{"formula": "C2 Ga1 Zr4", "sg": "Cmcm, #63", "case": "oxygen dissolved at low concentration", "xc": "DFT-r2SCAN", "heat of solution of O on C's site [eV]": -5.70, "heat of solution of O on C's site at saturation [eV]": 0.09, "change of volume by one atom of O on C's site [Å³]": -2.6}
{"formula": "C2 Hf1 Nb2", "sg": "Immm, #71", "case": "oxygen dissolved at low concentration", "xc": "DFT-r2SCAN", "heat of solution of O on C's site [eV]": -4.08, "heat of solution of O on C's site at saturation [eV]": 1.73, "change of volume by one atom of O on C's site [Å³]": -1.9}
{"formula": "C7 Nb10", "sg": "C2/m, #12", "case": "oxygen dissolved at low concentration", "xc": "DFT-r2SCAN", "heat of solution of O on C's site [eV]": -3.68, "heat of solution of O on C's site at saturation [eV]": 0.48, "change of volume by one atom of O on C's site [Å³]": -1.5}
{"formula": "Al3 C5 Hf3", "sg": "P6_3/mmc, #194", "case": "oxygen dissolved at low concentration", "xc": "DFT-r2SCAN", "heat of solution of O on C's site [eV]": -3.68, "heat of solution of O on C's site at saturation [eV]": 1.81, "change of volume by one atom of O on C's site [Å³]": -0.8}
{"formula": "rocksalt tantalum carbide", "sg": "Fm-3m, #225", "case": "oxygen dissolved at low concentration", "xc": "DFT-r2SCAN", "heat of solution of O on C's site [eV]": -2.93, "heat of solution of O on C's site at saturation [eV]": 0.99, "change of volume by one atom of O on C's site [Å³]": 1.1}
{"formula": "TiV2C", "sg": "Cmcm", "case": "dilute O solute", "xc": "DFT-r2SCAN", "heat of solution of O on C's site [eV]": -3.76, "heat of solution of O on C's site at saturation [eV]": 1.80, "change of volume by one atom of O on C's site [Å³]": 0.2}
{"formula": "C3 Ta1 Zr2", "sg": "I4/mmm, #139", "case": "oxygen dissolved at low concentration", "xc": "DFT-r2SCAN", "heat of solution of O on C's site [eV]": -4.94, "heat of solution of O on C's site at saturation [eV]": 0.34, "change of volume by one atom of O on C's site [Å³]": -0.9}
{"formula": "Ti5Si2C3 MAX phase", "case": "oxygen dissolved at low concentration", "xc": "DFT-r2SCAN", "heat of solution of O on C's site [eV]": -4.47, "heat of solution of O on C's site at saturation [eV]": 0.63, "change of volume by one atom of O on C's site [Å³]": -2.6}